| Crystal | Space group | Case | Functional | Remark | Result | measured |
|---|---|---|---|---|---|---|
| Al (aluminium) | - | - | PBEsol | - | density of states within about 0.2 eV of the Fermi energy 0.382 states/eV per atom; average electron speed at the Fermi level 14.79 10⁵ m/s; Hill-averaged shear modulus GH 35.40 GPa; Young's modulus (Voigt–Reuss–Hill average) 92.97 GPa; Poisson's ratio (Voigt–Reuss–Hill average) 0.313; isotropic aggregate VP 6.857 km s⁻¹ | shear modulus 25.5 GPa (fcc), Young's modulus 70 GPa (bulk), Poisson's ratio 0.33 (cast), longitudinal speed of sound 6420 m/s (298 K, rolled) |
| Zr2PbO3 | P-6m2 | - | PBEsol | - | density of states within about 0.2 eV of the Fermi energy 0.550 states/eV per atom | - |
| Fe3Co2Ni | Cmmm | +2% biaxial strain in the (001) plane, other dimensions held | PBE | - | density of states within about 0.2 eV of the Fermi energy 1.056 states/eV per atom; electron spin polarization in an energy window around EF -73.19 %; largest on-site spin moment 2.809 μB; average in-plane normal stress (+ tensile, − compressive) 6.702 GPa | - |
| 1T-platinum(IV) selenide | P-3m1 | +2.4% biaxial strain in the (0001) plane, other dimensions held | optB88-vdW | doubtful: it relaxed to a cell whose proportions differ from the given one's by over 8% | density of states within about 0.2 eV of the Fermi energy 0.171 states/eV per atom; strain energy 15.71 meV/atom; average in-plane normal stress (+ tensile, − compressive) 4.505 GPa | - |
| Ti2TaMoSi4 | Pmm2 | - | PBE | - | density of states within about 0.2 eV of the Fermi energy 0.456 states/eV per atom | - |
| LaRe3Si2 | P6/mmm | - | PBEsol | doubtful: the k-mesh, or the interpolation on it, may be too coarse | density of states within about 0.2 eV of the Fermi energy 0.823 states/eV per atom | - |
| ordered Hf0.5Ti0.5N | Pmmn | - | r2SCAN | - | density of states within about 0.2 eV of the Fermi energy 0.361 states/eV per atom | - |
| ZrTa3Si4 | Pm | - | LDA | - | density of states within about 0.2 eV of the Fermi energy 0.478 states/eV per atom | - |